Compound	Space group	System	experiment	Theory	Remark	Result
Ca4Cu3S5	P63/mmc, No. 194	-	-	r2SCAN meta-GGA	-	volume 19.9 Å³/atom
RhPtZn2	Fm-3m, No. 225	-	-	r2SCAN meta-GGA	-	modulus of elasticity in shear 79 GPa; Young's modulus 210 GPa
TiCr3Al2	P-3m1	(10-11) surface	-	r2SCAN meta-GGA	-	E_surf 1.95 J m⁻²
lithium cobalt vanadate	C2/c, No. 15	-	-	r²SCAN+U	-	maximum atomic magnetic moment μ_max 2.59 μB; μ_0M_s 0.50 T; energy change from FM to the most stable non-FM ordering 1 meV per magnetic atom
Fe2MoO6	R3m, No. 160	-	-	HSE06 hybrid DFT	-	calculated min. direct gap 3.46 eV
NbP2Se7	C2/m	no spin	-	r²SCAN+rVV10	-	formation enthalpy -0.30 eV per atom
LiFeSeS	Pna21, No. 33	-	-	r²SCAN+rVV10	-	volume 21.2 Å³/atom
KMn4As3	P4/mmm, No. 123	-	-	r2SCAN meta-GGA	-	maximum atomic magnetic moment μ_max 3.96 μB; μ_0M_s 0.00 T; energy change from FM to the most stable non-FM ordering -388 meV per magnetic atom
NiCu2GeP4	P1, No. 1	-	-	r²SCAN+rVV10	-	net spin moment 0.00 μB/atom
Ta3Te5	C2/m	-	-	r²SCAN+rVV10	-	crystal density 9.25 g cm⁻³; E_compound − E_competing phases 24 meV/atom; cohesive energy per atom 5.09 eV per atom; DOS at the Fermi level 0.44 per eV per atom
GaGe2	P-3m1, No. 164	-	-	r2SCAN meta-GGA	-	crystal density 5.38 g cm⁻³; cohesive energy per atom 3.50 eV per atom; DOS at the Fermi level 0.055 per eV per atom
NbO(AsO4)	P4/n, No. 85	-	-	r2SCAN meta-GGA	-	formation enthalpy -2.11 eV per atom
W2MnB2	P4/mbm, No. 127	-	-	r2SCAN meta-GGA	-	modulus of elasticity in shear 207 GPa; Young's modulus 510 GPa
beta-nickel(II) sulfide	-	-	density 5.41 g/cm³ (millerite), cohesive energy 4.12 eV per atom (millerite)	r²SCAN+rVV10	-	crystal density 5.60 g cm⁻³; cohesive energy per atom 4.47 eV per atom; DOS at the Fermi level 0.42 per eV per atom
BiPO4	C2/c	-	-	r2SCAN meta-GGA	-	net spin moment 0.00 μB/atom
D022 VPd3 (114) surface	I4/mmm, No. 139	-	-	r2SCAN meta-GGA	-	vacuum work function 4.56 eV
LaF	P-3m1	-	-	r2SCAN meta-GGA	-	crystal density 5.58 g cm⁻³; E_compound − E_competing phases 48 meV/atom; cohesive energy per atom 5.36 eV per atom; DOS at the Fermi level 0.33 per eV per atom
Pt2MoO7 (010) surface	P21/c, No. 14	-	-	r2SCAN meta-GGA	perhaps lowered by a distortion	E_surf 1.44 J m⁻²
TbSn3Bi5	P2/m, No. 10	-	-	r²SCAN+rVV10	-	formation enthalpy -0.20 eV per atom
CoNi4GaTe2	R-3m, No. 166	-	-	r2SCAN meta-GGA	-	crystal density 8.45 g cm⁻³; cohesive energy per atom 3.99 eV per atom; DOS at the Fermi level 0.50 per eV per atom
Ti5Mn4	P-31m, No. 162	double counting: fixed, bands: pbesol, kelvin: 600	-	PBEsol+DMFT at 600 K with a fixed double counting, paramagnetic	-	DMFT-calculated electronic gap of the paramagnet 0.0 eV; mass renormalisation factor within DMFT 1.33; Sommerfeld parameter γ per f.u. in dynamical mean-field theory (DMFT) 30.2 mJ/(mol K²); maximum persistent local magnetic moment along one axis in the paramagnetic state (DMFT) 0.41 μB; maximum DMFT instantaneous local moment √⟨m_z²⟩ 1.96 μB
CuAuGeSe3	P21/c	-	-	r²SCAN+rVV10	-	net spin moment 0.00 μB/atom
CuMgNiCoSe4	I-4, No. 82	-	-	r²SCAN+rVV10	-	formation enthalpy -0.48 eV per atom
CuNiO3 (130) surface	Cmmm, No. 65	-	-	r2SCAN meta-GGA	perhaps lowered by a distortion	E_surf 1.32 J m⁻²
Zr6Mn7	C2/m, No. 12	-	-	r2SCAN meta-GGA	-	modulus of elasticity in shear 54 GPa; Young's modulus 133 GPa
FeGaGe2	R-3m, No. 166	-	-	r2SCAN meta-GGA	the magnetic order is undecided	maximum atomic magnetic moment μ_max 2.72 μB; μ_0M_s 0.38 T; absolute spin polarisation at the Fermi level 14 %; energy change from FM to the most stable non-FM ordering 1 meV per magnetic atom
RbTiCdAs2	P-4m2, No. 115	-	-	r2SCAN meta-GGA	-	formation enthalpy -0.54 eV per atom
ZrMoO5	C2/c, No. 15	-	-	r2SCAN meta-GGA	-	crystal density 3.84 g cm⁻³; E_compound − E_competing phases 88 meV/atom; cohesive energy per atom 6.35 eV per atom
Fe2Ni2Ir	C2/m	-	-	r2SCAN meta-GGA	-	maximum atomic magnetic moment μ_max 3.12 μB; μ_0M_s 1.59 T; absolute spin polarisation at the Fermi level 40 %; energy change from FM to the most stable non-FM ordering 33 meV per magnetic atom
K3Mn5Al2Ti2O18	P1, No. 1	-	-	r²SCAN+rVV10	the magnetic order is undecided	net spin moment 0.00 μB/atom
TiV6CrRu8	Pm-3m, No. 221	-	-	r2SCAN meta-GGA	-	formation enthalpy -0.32 eV per atom
ScHf2B2	P4/mbm, No. 127	-	-	r2SCAN meta-GGA	-	formation enthalpy -0.47 eV per atom